First-principles data

formula & symmetry & case & functional & remark & result \\
\hline
Mo₂S₁₀Sn₂W & Cm & - & LDA & doubtful: the gap is so narrow that the bands may be inverted & effective mass of electrons 1.10 m_e \\
AgPt₂Ru₃(010) & Cm & 6.8 Å thick film & mBEEF & doubtful: it includes the strain energy of another functional's geometry & γ_surf 2.15 J/m2 \\
C₆Nb₂Ta₃Ti & P1 & neutral C vacancy (VC) (site 1 of 6), 24-atom cell, chemical potentials of the pure elements & r²SCAN & - & E_form 0.58 eV \\
C₆Ta₃Ti₂V & P1̄ & Nb dopant on a Ta site (Nb_Ta) (site 2 of 2), site fraction 1/6 & AM05 & - & electronic DOS in a window of about ±0.4 eV centered on the Fermi energy 0.353 states/eV per atom \\
AlY₂Zn & Fm3̄m & Ag dopant on a Zn site (AgZn), site fraction 1/8 & r2SCAN+D3(BJ)-ATM & - & electronic DOS in a window of about ±0.4 eV centered on the Fermi energy 0.578 states/eV per atom \\
CdK₂P₂Rb₂ & R3̄m & Ba dopant on a Rb site (BaRb), site fraction 1/8 & PET-OMat-S (machine-learned potential) & - & ΔE_sub -0.67 eV \\
GaIn₆Sb₇ & C2/m & Sn dopant on an In site (SnIn) (site 1 of 3), site fraction 1/18 & HSE & doubtful: it includes the strain energy of another functional's geometry & ΔE_sub 0.10 eV \\
AgCu₃Zn₄ & P4/mmm & Cd dopant on a Cu site (CdCu) (site 3 of 3), site fraction 1/12 & r²SCAN & doubtful: the k-mesh, or the interpolation on it, may be too coarse & cell parameter a 3.951 Å; unit-cell parameter c 6.947 Å \\